1. low-density amorphous InGaZnO4 (5.53 g/cm³), H atom (of a hydroxyl; nearest O at 0.962 and 2.29 Å; its O has Ga at 1.84 Å (which has 5 O), Zn at 1.95 Å (4 O)) at interstitial H (charge -1; as a hydroxyl; nearest metals Ga at 2.4 Å, Zn at 2.5 Å, Ga at 2.7 Å, In at 2.9 Å and Zn at 3.0 Å): LAK on r2SCAN geometries (remark: such values missed their lab check, which had only other elements; a learned potential made the glass; metals trap two of the electrons, and in HSE06 such forms are almost never as stable as charge +1; includes a lasting rearrangement of the glass) ²H QCC (C_Q) 0.309 MHz, asymmetry parameter of the nuclear quadrupole interaction 0.06